Simulation summary

optB88-vdW//rev-vdW-DF2 predicts that the reaction MoO(PhEt)* → MoO* + PhEt* on Mo(111) (PhEt: ethylbenzene) (remark: this method puts whole depositions too far uphill) has a reaction energy with each species adsorbed separately of 0.28 eV.

rev-vdW-DF2//r²SCAN+rVV10 gives the reaction [C4H10O3P]H* + MoO2Cl2 → [C4H10O3P]MoOCl2(OH)* at a full inhibitor layer of butylphosphonic acid (bound by BuPO3H2 + OH* → PC4H10O3* + H2O; 4.5 per nm²), less one molecule per cell, on hydroxylated m-ZrO2(-111), bridging OH coverage 4.5 nm⁻² (1.33 nm² cell) (remark: not checked against measurements; a chelated product may be lower; the reference layer relaxed to a lower form) a ΔEr for forming the adsorbed products from the non-interacting reactants of -0.07 eV.